[HSE06@PBE] monoclinic InGa2AlS6 (space group Cm), freestanding sheet, 2 layers thick (remark: doubtful: the k-points may have missed a band edge, or a crossing of bands): ionization energy = 7.00 eV
[LDA] WMoGeSi3 (space group P4mm), under +2% of biaxial strain in the (001) plane: density of states within about 0.4 eV of the Fermi level = 0.154 states/eV per atom
[HSE06@PBE] trigonal Cd2ZnSTe2 (space group P3m1): calculated widest gap near the Fermi level = 1.000 eV, calculated gap between filled and empty levels = 1.000 eV
[MACE-MPA-0 (machine-learned potential)] β-SbO2 (space group C2/c), (001) surface, 11.7 Å film: surface energy = 1.19 J/m2
[rVV10] Co, thin film exposing the (001) face, thickness ≈ 10 Å, Cu substituted for the outermost Co (remark: doubtful): net moment = 1.04 μB/atom
[r²SCAN] tetragonal TaNbN (space group P4/nmm), (100)-oriented surface, film thickness 6.3 Å: surface energy = 2.61 J/m2
[PBE] cubic Zr3Tl (space group Pm-3n), Au_Tl defect, 1/8 substitution: density of states within about 0.4 eV of the Fermi level = 0.871 states/eV per atom
[PBEsol] rhombohedral FeNiHfTiO6 (space group R3): energy of formation = -2.30 eV/atom
[LDA] hexagonal SrPtAs (space group P6_3/mmc), (11-20)-oriented surface, film thickness 8.6 Å: density of states within about 0.4 eV of the Fermi level = 0.692 states/eV per atom
[LDA] tetragonal ZrTiN2 (space group P4/mmm): density of states within about 0.4 eV of the Fermi level = 0.419 states/eV per atom
[PET-OMat-S (machine-learned potential)] tetragonal LiMnAs (space group P4/nmm), Vac_As⁰ defect, 24-atom supercell, referenced to the pure elements (remark: not the ground state): defect formation energy = 3.12 eV
[MACE-MPA-0 (machine-learned potential)] orthorhombic Fe2CoNiB2 (space group Fmm2): energy of formation = -0.25 eV/atom
[HSE06@PBE] ferroelectric LiNbO3 (space group R3c), (11-20) surface, 7.7 Å film: electron affinity = 3.49 eV; vs experiment: LiNbO3 (R3c): electron affinity = 1.5 eV
[PBEsol] monoclinic In4O3Te3 (space group Cm), (010)-oriented surface, film thickness 6.3 Å: electron affinity = 4.87 eV
[PET-OMAD-S (machine-learned potential)] ZnSiAsBi (space group R3m): lowest optical phonon at the zone centre (negative if imaginary) = 41.05 cm⁻¹
[PBEsol] orthorhombic SrTiO3 (space group Amm2): calculated widest gap near the Fermi level = 1.867 eV, calculated gap between filled and empty levels = 1.867 eV; vs experiment: SrTiO3 (cubic perovskite, Pm-3m): band gap = 3.2 eV